Computed values

According to SevenNet-l3i5 (machine-learned potential), LaY2Cu (P4mm) has a polycrystalline shear modulus in the Voigt-Reuss-Hill approximation of 14.31 GPa, an isotropic Young's modulus in the Voigt–Reuss–Hill (VRH) scheme of 38.67 GPa, an elastic stiffness constant C11 of 67.34 GPa, an elastic stiffness constant C12 of 29.64 GPa, an elastic stiffness constant C13 of 34.00 GPa and an elastic stiffness constant C33 of 59.02 GPa.
According to PET-OMAD-S (machine-learned potential), NaIn3P2S2 (P-4m2) has a polycrystalline shear modulus in the Voigt-Reuss-Hill approximation of 15.27 GPa, an isotropic Young's modulus in the Voigt–Reuss–Hill (VRH) scheme of 41.24 GPa, an elastic stiffness constant C11 of 86.78 GPa, an elastic stiffness constant C12 of 18.39 GPa, an elastic stiffness constant C13 of 35.43 GPa and an elastic stiffness constant C33 of 62.39 GPa.
According to PET-OMAD-S (machine-learned potential), Al3 Nb1 Ta2 Ti3 W3 (Cmm2) has a polycrystalline shear modulus in the Voigt-Reuss-Hill approximation of 72.97 GPa, an isotropic Young's modulus in the Voigt–Reuss–Hill (VRH) scheme of 190.3 GPa, a maximum zone-centre vibrational frequency of the computational cell of 325.4 cm-1, a mixing enthalpy with respect to P4mm TiNbWAl and P4mm TiTaWAl of 0.174 meV per atom, a νH of 0.304 and a longitudinal wave velocity of the polycrystalline aggregate of 4.957 km s⁻¹.
According to SevenNet-0 (machine-learned potential), Au1 Ga1 Ni2 (P4/mmm) has a polycrystalline shear modulus in the Voigt-Reuss-Hill approximation of 33.59 GPa, an isotropic Young's modulus in the Voigt–Reuss–Hill (VRH) scheme of 93.71 GPa, an elastic stiffness constant C11 of 183.2 GPa, an elastic stiffness constant C12 of 117.1 GPa, an elastic stiffness constant C13 of 138.2 GPa and an elastic stiffness constant C33 of 190.9 GPa.
According to MACE-MPA-0 (machine-learned potential), Ni6InSn5 (R32) has a polycrystalline shear modulus in the Voigt-Reuss-Hill approximation of 38.10 GPa, an isotropic Young's modulus in the Voigt–Reuss–Hill (VRH) scheme of 101.2 GPa, a maximum zone-centre vibrational frequency of the computational cell of 221.6 cm-1, a mixing enthalpy with respect to P63/mmc NiSn and P63/mmc NiIn of -1.581 meV per atom, a νH of 0.328 and a longitudinal wave velocity of the polycrystalline aggregate of 4.240 km s⁻¹.
At the PET-OMat-S (machine-learned potential) level, MgHg2Se2Te (Imm2) shows a polycrystalline shear modulus in the Voigt-Reuss-Hill approximation of 13.07 GPa, an isotropic Young's modulus in the Voigt–Reuss–Hill (VRH) scheme of 35.19 GPa, a νH of 0.345, a longitudinal wave velocity of the polycrystalline aggregate of 2.985 km s⁻¹, a polycrystalline transverse sound velocity of 1.450 km s⁻¹ and a Debye temperature derived from elastic moduli of 153.4 K.
At the PET-OMAD-S (machine-learned potential) level, Al2 Cu1 Ru1 (Fm-3m) shows a polycrystalline shear modulus in the Voigt-Reuss-Hill approximation of 34.71 GPa, an isotropic Young's modulus in the Voigt–Reuss–Hill (VRH) scheme of 97.24 GPa, an elastic stiffness constant C11 of 166.8 GPa, an elastic stiffness constant C12 of 161.3 GPa, an elastic stiffness constant C44 of 102.9 GPa and a νH of 0.401.
According to MACE-MPA-0 (machine-learned potential), Ge1 Sc2 Zn3 (R-3m) has a polycrystalline shear modulus in the Voigt-Reuss-Hill approximation of 50.84 GPa, an isotropic Young's modulus in the Voigt–Reuss–Hill (VRH) scheme of 128.2 GPa, an elastic stiffness constant C11 of 162.1 GPa, an elastic stiffness constant C12 of 58.38 GPa, an elastic stiffness constant C13 of 59.24 GPa and an elastic stiffness constant C33 of 131.5 GPa.
At the PET-MAD-S 1.6 (machine-learned potential) level, C4 Nb1 W3 (Amm2) shows a polycrystalline shear modulus in the Voigt-Reuss-Hill approximation of 209.7 GPa, an isotropic Young's modulus in the Voigt–Reuss–Hill (VRH) scheme of 510.3 GPa, a νH of 0.217, a longitudinal wave velocity of the polycrystalline aggregate of 6.595 km s⁻¹, a polycrystalline transverse sound velocity of 3.966 km s⁻¹ and a Debye temperature derived from elastic moduli of 591.2 K.
At the rVV10 level, Mo3 S1 Se5 (P3m1) shows a polycrystalline shear modulus in the Voigt-Reuss-Hill approximation of 27.73 GPa, an isotropic Young's modulus in the Voigt–Reuss–Hill (VRH) scheme of 69.80 GPa, an elastic stiffness constant C11 of 146.8 GPa, an elastic stiffness constant C12 of 9.12 GPa, an elastic stiffness constant C13 of 29.62 GPa and an elastic stiffness constant C33 of 48.50 GPa.
According to PET-OMat-S (machine-learned potential), Ag3 Pt4 (I4/mmm) has a polycrystalline shear modulus in the Voigt-Reuss-Hill approximation of 50.34 GPa, an isotropic Young's modulus in the Voigt–Reuss–Hill (VRH) scheme of 136.5 GPa, an elastic stiffness constant C11 of 269.8 GPa, an elastic stiffness constant C12 of 88.54 GPa, an elastic stiffness constant C13 of 129.2 GPa and an elastic stiffness constant C33 of 195.2 GPa.
According to MACE-MPA-0 (machine-learned potential), Cu2SnGaP4 (I-4) has a polycrystalline shear modulus in the Voigt-Reuss-Hill approximation of 18.81 GPa, an isotropic Young's modulus in the Voigt–Reuss–Hill (VRH) scheme of 51.47 GPa, an elastic stiffness constant C11 of 77.51 GPa, an elastic stiffness constant C12 of 58.52 GPa, an elastic stiffness constant C13 of 56.53 GPa and an elastic stiffness constant C33 of 89.74 GPa.
At the PET-MAD-S 1.6 (machine-learned potential) level, In1 Pt7 (Fm-3m) shows a polycrystalline shear modulus in the Voigt-Reuss-Hill approximation of 46.69 GPa, an isotropic Young's modulus in the Voigt–Reuss–Hill (VRH) scheme of 130.2 GPa, an elastic stiffness constant C11 of 253.0 GPa, an elastic stiffness constant C12 of 181.8 GPa, an elastic stiffness constant C44 of 55.96 GPa and a νH of 0.394.
At the MACE-MPA-0 (machine-learned potential) level, Cr3 V1 (Immm) shows a polycrystalline shear modulus in the Voigt-Reuss-Hill approximation of 101.6 GPa, an isotropic Young's modulus in the Voigt–Reuss–Hill (VRH) scheme of 266.2 GPa, a νH of 0.310, a longitudinal wave velocity of the polycrystalline aggregate of 7.223 km s⁻¹, a polycrystalline transverse sound velocity of 3.792 km s⁻¹ and a Debye temperature derived from elastic moduli of 549.1 K.
At the PET-MAD-S 1.6 (machine-learned potential) level, Al1 As1 S1 Zn1 (R3m) shows a polycrystalline shear modulus in the Voigt-Reuss-Hill approximation of 37.53 GPa, an isotropic Young's modulus in the Voigt–Reuss–Hill (VRH) scheme of 95.11 GPa, an elastic stiffness constant C11 of 124.0 GPa, an elastic stiffness constant C12 of 42.32 GPa, an elastic stiffness constant C13 of 35.87 GPa and an elastic stiffness constant C33 of 136.6 GPa.
According to MACE-MPA-0 (machine-learned potential), Ba1 Ga3 Mg1 (I-4m2) has a polycrystalline shear modulus in the Voigt-Reuss-Hill approximation of 25.60 GPa, an isotropic Young's modulus in the Voigt–Reuss–Hill (VRH) scheme of 63.35 GPa, an elastic stiffness constant C11 of 71.68 GPa, an elastic stiffness constant C12 of 16.98 GPa, an elastic stiffness constant C13 of 30.93 GPa and an elastic stiffness constant C33 of 60.71 GPa.